DFT results

formula & symmetry & system & functional & result \\
\hline
La$_8$Ge$_3$Se$_5$ & R$\bar{3}$m, no. 166 & - & HISS & DOS near E$_F$ (about ±0.4 eV) 0.224 states/eV per atom \\
Fe4Co3NiB4 & Amm2 & - & DFT (r2SCAN) & DOS near E$_F$ (about ±0.4 eV) 0.541 states/eV per atom; spin polarisation in the vicinity of the Fermi level -52.60 %; largest local magnetic moment (spin contribution) 2.575 μB \\
Cu$_2$ZnAsS$_4$ & I$\bar{4}$2m, no. 121 & P$_\text{S}$ defect, substituted fraction x = 1/16 & DFT (LDA) & DOS near E$_F$ (about ±0.4 eV) 0.302 states/eV per atom \\
Ir2ZnGa & Fm-3m & Ge substituting for Ga, 1 in 8 & HSE12s & DOS near E$_F$ (about ±0.4 eV) 0.191 states/eV per atom \\
ThCd$_2$ & P6/mmm, no. 191 & - & DFT (PBEsol) & DOS near E$_F$ (about ±0.4 eV) 0.764 states/eV per atom \\
Fe10GaAl5 & C2 & neutral Al-on-Fe antisite (14-fold site), 32-atom cell & HSEsol & DOS near E$_F$ (about ±0.4 eV) 0.353 states/eV per atom; spin polarisation in the vicinity of the Fermi level -40.90 %; net spin magnetization integrated over the cell 47.34 μB; largest local magnetic moment (spin contribution) 2.920 μB \\
Ag$_2$InSe$_2$S & Cc, no. 9 & Sn$_\text{In}$ defect, substituted fraction x = 1/6 & r²SCAN+D3(BJ) & DOS near E$_F$ (about ±0.4 eV) 0.478 states/eV per atom \\
YW4Cu3O12 & Im-3 & - & DFT (r2SCAN) & DOS near E$_F$ (about ±0.4 eV) 0.442 states/eV per atom \\
L12 AuCu3 & Pm-3m & Rh substituting for Cu, 16.7% Rh & WC & DOS near E$_F$ (about ±0.4 eV) 0.441 states/eV per atom \\
FeAuSb4 & P21/c & Pd substituting for Au, 1 in 4 & DFT (r2SCAN) & DOS near E$_F$ (about ±0.4 eV) 0.496 states/eV per atom \\
Fe$_3$O$_4$ & Amm2, no. 38 & Sc$_\text{Fe}$ defect (site 1 of 2), substituted fraction x = 1/18 & vdW-DF2 & DOS near E$_F$ (about ±0.4 eV) 0.641 states/eV per atom; spin polarisation in the vicinity of the Fermi level -7.09 %; net spin magnetization integrated over the cell 5.141 μB; largest local magnetic moment (spin contribution) 3.570 μB \\
Ca$_2$Ag$_5$Zn$_5$ & Pmmm, no. 47 & - & r²SCAN+rVV10 & DOS near E$_F$ (about ±0.4 eV) 0.410 states/eV per atom \\
Sr$_2$Cu$_6$As$_5$ & I4/mmm, no. 139 & - & rev-vdW-DF2 & DOS near E$_F$ (about ±0.4 eV) 0.313 states/eV per atom \\
ScHf$_3$Al$_8$ & Cm, no. 8 & Tl$_\text{Al}$ defect (site 2 of 4), substituted fraction x = 1/24 & optB88-vdW & DOS near E$_F$ (about ±0.4 eV) 0.371 states/eV per atom \\
Hf2CoCu3Al2 & P3m1 & - & DFT (r2SCAN) & DOS near E$_F$ (about ±0.4 eV) 0.470 states/eV per atom \\
BaSc$_2$Pt$_2$ & I4/mmm, no. 139 & neutral Sc$_\text{Pt}$ defect, 25-atom supercell & r²SCAN+SOC & DOS near E$_F$ (about ±0.4 eV) 0.856 states/eV per atom \\